1. C<sub>4</sub>H<sub>8</sub>BNaO<sub>4</sub> (C2/c, monoclinic): r2SCAN+rVV10 maximum phonon frequency 3079 cm-1, ⟨ω<sub>ph</sub>⟩ 1115 cm-1, Θ<sub>D</sub> from the first moment of the phonon DOS 2139 K, width of the widest forbidden frequency range between phonon bands 1455 cm-1, E<sub>ZPE</sub> 207.3 meV atom⁻¹, gravimetric heat capacity at constant volume (298 K) 1.09 kJ/(kg K)
2. CrSbS<sub>4</sub> (C2/m, monoclinic), evaluated at temperature T = 300 K: r2SCAN+rVV10 phononic part of the thermal conductivity for heat flow along the crystallographic a axis 3.1 W/(m K), κ<sub>L</sub>,b 30 W/(m K), c-axis lattice thermal conductivity 24 W/(m K)
3. SrCu<sub>3</sub>O<sub>4</sub> (Cmmm, orthorhombic): r2SCAN maximum phonon frequency 626 cm-1, highest zone-centre LO frequency 626 cm-1, ⟨ω<sub>ph</sub>⟩ 293 cm-1, Θ<sub>D</sub> from the first moment of the phonon DOS 562 K, width of the widest forbidden frequency range between phonon bands 20 cm-1, E<sub>ZPE</sub> 54.5 meV atom⁻¹
4. colusite Cu<sub>13</sub>Ge<sub>3</sub>WS<sub>16</sub>, evaluated at temperature T = 300 K: r2SCAN frequency at which the normalised accumulated lattice thermal conductivity for 100 nm crystallites reaches 50% 41 cm-1, frequency at which the normalised accumulated lattice thermal conductivity for 100 nm crystallites reaches 90% 60 cm-1
5. CaIn2O4 (Fd-3m), at 600 K: r2SCAN median phonon mean free path for heat conduction 59 nm, median group velocity v<sub>g</sub> of the heat carriers 3.0 km s⁻¹, median τ of heat-carrying phonons 16 ps
6. Ca<sub>3</sub>Ti<sub>2</sub>O<sub>7</sub> (Cmc2<sub>1</sub>, orthorhombic): r2SCAN ε<sub>s</sub> 72 [measured: static permittivity = 46 (ceramic, microwave frequency)]
7. Cs2PtC2 (P-3m1), holes: HSE06 + SOC thermoelectric power at 600 K and a carrier density of 1e+18 cm⁻³ 713 uV/K, thermoelectric power at 600 K and a carrier density of 1e+19 cm⁻³ 515 uV/K, thermoelectric power at 600 K and a carrier density of 1e+20 cm⁻³ 315 uV/K, thermoelectric power at 600 K and a carrier density of 1e+21 cm⁻³ 106 uV/K
8. rhombohedral La2NiMnO6 (R-3): r2SCAN+U formation energy from the elements -2.8 eV atom⁻¹
9. Be2Si2AsP3 (C2), holes: HSE06 + SOC thermoelectric power at 300 K and a carrier density of 1e+18 cm⁻³ 500 uV/K, thermoelectric power at 300 K and a carrier density of 1e+19 cm⁻³ 309 uV/K, thermoelectric power at 300 K and a carrier density of 1e+20 cm⁻³ 147 uV/K, thermoelectric power at 300 K and a carrier density of 1e+21 cm⁻³ 46 uV/K
10. YPtSn (P-62m, hexagonal): r2SCAN mean onsite force constant of the yttrium atoms 105 N/m, mean onsite force constant of the platinum atoms 109 N/m, mean onsite force constant of the tin atoms 135 N/m
11. CaCo<sub>2</sub>F<sub>6</sub> (P-31m, trigonal): r2SCAN+U √⟨u²⟩ per Cartesian component for Ca at 298 K 0.090 Å, √⟨u²⟩ per Cartesian component for Co at 298 K 0.091 Å, √⟨u²⟩ per Cartesian component for F at 298 K 0.115 Å
12. thenardite (Na<sub>2</sub>SO<sub>4</sub>), conduction electrons: r2SCAN + SOC thermoelectric power at 600 K and a carrier density of 1e+18 cm⁻³ -501 uV/K, thermoelectric power at 600 K and a carrier density of 1e+19 cm⁻³ -306 uV/K, thermoelectric power at 600 K and a carrier density of 1e+20 cm⁻³ -130 uV/K
13. YFeTeO6 (P-31c): r2SCAN+U maximum phonon frequency 731 cm-1, ⟨ω<sub>ph</sub>⟩ 381 cm-1, Θ<sub>D</sub> from the first moment of the phonon DOS 730 K, width of the widest forbidden frequency range between phonon bands 18 cm-1, E<sub>ZPE</sub> 70.8 meV atom⁻¹, gravimetric heat capacity at constant volume (298 K) 0.452 kJ/(kg K)
14. Ba<sub>2</sub>Co<sub>2</sub>ClF<sub>7</sub> (P2<sub>1</sub>/m, monoclinic): HSE06 electronic dielectric constant 2.55, RI 1.60, optical birefringence 0.050, normal-incidence reflectivity from ε<sub>∞</sub> 0.053, high-frequency polarizability α<sub>∞</sub> 15.5 Å³ per formula unit
15. ordered ZnSe<sub>0.5</sub>S<sub>0.5</sub> (P-4m2, tetragonal), evaluated at temperature T = 300 K: r2SCAN median phonon mean free path for heat conduction 290 nm, median group velocity v<sub>g</sub> of the heat carriers 2.6 km s⁻¹, median τ of heat-carrying phonons 82 ps
16. L12 CrPt3 (Pm-3m): r2SCAN chromium phonon band centre 200 cm-1, platinum phonon band centre 120 cm-1